## Ta3N5 [Cmcm], interstitial Zn, with the pure elements as reservoirs
rev-vdW-DF2 with HSE06 band edges results
remark: a lower state may be missing; not checked against measurements
formation energy with the Fermi level at midgap: -0.11 eV
equilibrium charge state for a mid-gap Fermi level: 2 e